| Formula | System | Theory | Remark | Quadrupole coupling C_Q of ¹⁷O [MHz] |
|---|---|---|---|---|
| InGaZnO<sub>4</sub> in the amorphous phase | O atom (bonded to 3 In and 1 Ga at 2.01 to 2.44 Å), quenched structure 5, no defects | LAK on r²SCAN geometries | such values missed their lab check; a learned potential made the glass | 1.73 |